Simulation summary

nickel arsenide (NiAs2) (space group C2/c, No. 15); LDA (VWN) (remark: doubtful: the gap is so narrow that the bands may be inverted); conduction-band effective mass 0.61 m_e
BaCaHf2O6 (space group P4/mmm); DFT (r2SCAN); conduction-band effective mass 0.50 m_e
lutetium gallium scandium oxide (Lu2GaScO6) (space group P-6m2, No. 187), +4.5% [11-20]/[1-100] shear strain; DFT (LDA); conduction-band effective mass 0.84 m_e
magnesium hafnium oxide (MgHfO3) (space group P4mm, No. 99); mBJ; conduction-band effective mass 0.51 m_e
cadmium fluoride (CdF2) (space group P42/mnm, No. 136), (001)-plane biaxial strain: +1.2%; DFT (PBEsol); conduction-band effective mass 0.42 m_e [measured: unstrained CdF2 (Fm-3m): electron mass 0.4 m_e]
barium hafnium zirconium oxide (Ba2HfZrO6) (space group Fm-3m, No. 225), uniaxial strain ∥ [110]: -1.5%; DFT (PBE); conduction-band effective mass 0.48 m_e
Sr2HfZrO6 (space group I4/m); DFT (LDA); conduction-band effective mass 0.65 m_e
cesium cadmium lead bromide (Cs4CdPb3Br12) (space group Im-3m, No. 229), (001)-plane biaxial strain: +1.2%; DFT (r2SCAN); conduction-band effective mass 0.30 m_e
Rb2MnF4 (space group I4/mmm); DFT (PBEsol); conduction-band effective mass 0.48 m_e
lithium niobium oxide (LiNbO3) (space group C2/m, No. 12), +1% biaxial strain parallel to (001), zero out-of-plane strain; DFT (PBE) (remark: doubtful); conduction-band effective mass 2.90 m_e
CdMg2ZnS3Se (space group Cm, No. 8), (001)-plane biaxial strain: +1.2%; PBEsol+D3(BJ); conduction-band effective mass 0.19 m_e
CaSO4 (space group F-43m), +2% uniaxial strain along [111]; PBEsol+D3(BJ); conduction-band effective mass 0.53 m_e
BeBrCl (space group Ima2, No. 46), uniaxial strain ∥ [001]: -2%; DFT (LDA); conduction-band effective mass 0.33 m_e
calcite-type InBO3 (space group R-3c); AM05; conduction-band effective mass 0.44 m_e
ZrGeSi2O8 (space group Imm2, No. 44); DFT (PBEsol); conduction-band effective mass 0.41 m_e
scandium zinc indium oxide (ScZnInO4) (space group R3m, No. 160); r2SCAN+rVV10; conduction-band effective mass 0.34 m_e
yttrium scandium indium nitride (YSc2InN4) (space group Pmm2, No. 25), (001)-plane biaxial strain: +2%; WC; conduction-band effective mass 0.26 m_e
SnZnS2 (space group P-6m2); DFT (LDA) (remark: doubtful: the gap is so narrow that the bands may be inverted); conduction-band effective mass 0.54 m_e
Pb3ZnS2Se2 (space group P3m1, No. 156); DFT (PBEsol); conduction-band effective mass 0.48 m_e
Al2GeSiO7 (space group Cm, No. 8); optB88-vdW; conduction-band effective mass 0.46 m_e
AlBNAs (space group P-6m2, No. 187), (0001)-plane biaxial strain: +0.5%; SCAN; conduction-band effective mass 0.26 m_e
hafnium zirconium oxide (HfZrO4) (space group C2/m, No. 12); DFT (PBE); conduction-band effective mass 2.78 m_e
indium aluminum arsenide (In3AlAs4) (space group Pm, No. 6); LAK; conduction-band effective mass 0.06 m_e
Ti2N2ClBr (space group Pmm2, No. 25); DFT (r2SCAN) (remark: doubtful); conduction-band effective mass 0.42 m_e